Calculated properties

HSE06 predicts that Sc5PSe4 (I4/m) (+1.6% uniaxial strain along [100]) has a density of states within about 0.2 eV of the Fermi energy of 0.292 states/eV per atom.
r²SCAN gives MgScZr (I4mm) a density of states within about 0.2 eV of the Fermi energy of 0.797 states/eV per atom, an average Fermi velocity of 2.685 10⁵ m/s, a Hill shear modulus of 35.86 GPa, a VRH Young's modulus of 89.83 GPa, an elastic modulus C11 of 111.5 GPa and an elastic modulus C12 of 27.29 GPa.
rev-vdW-DF2 predicts that Ti2ZrSe4Te2 (P-3m1) has a density of states within about 0.2 eV of the Fermi energy of 0.336 states/eV per atom.
MS0 predicts that orthorhombic Ce2GaAl4Si (No. 38) has a density of states within about 0.2 eV of the Fermi energy of 1.172 states/eV per atom.
optB88-vdW gives Ta2MoSe4Te2 (P3m1) a density of states within about 0.2 eV of the Fermi energy of 0.724 states/eV per atom.
PBEsol predicts that hexagonal VRu3 (No. 194) has a density of states within about 0.2 eV of the Fermi energy of 1.366 states/eV per atom.
HSEsol predicts that orthorhombic Ni3Cd (No. 25) has a density of states within about 0.2 eV of the Fermi energy of 0.300 states/eV per atom, a spin polarization P close to the Fermi level of -15.25 % and a largest on-site spin moment of 0.924 Bohr magnetons.
HSE06 predicts that tetragonal Cu2Al3 (No. 139) has a density of states within about 0.2 eV of the Fermi energy of 0.292 states/eV per atom.